Simulation summary

SevenNet-l3i5 (machine-learned potential) run on WVGe₄ (1 1 0) surface in P4/mmm, d_slab = 6.9 Å finished: surface energy = 1.0 J/m2
HSE run on VLaOSe₂ (0 1 0) surface in C2/m, d_slab = 3.9 Å (remark: doubtful: it includes the strain energy of another functional's geometry) finished: surface energy = 0.4 J/m2
GGA-PBEsol run on CrLiKO₄ (1 0 0) surface in I4̄, d_slab = 13.8 Å finished: surface energy = 0.2 J/m2
PBEsol+D3(BJ) run on BiPbCsCl₆ (112̄0) surface in P312, d_slab = 7.3 Å (remark: doubtful: it includes the strain energy of another functional's geometry) finished: surface energy = 0.2 J/m2